First-principles data

the study of doping limits (r²SCAN, against HSE06's band edges) predicts that ramsdellite-type titania has a p-type dopability limit above the valence band edge of 2.08 eV and an n-type dopability limit below the conduction-band minimum (CBM) of 0.31 eV.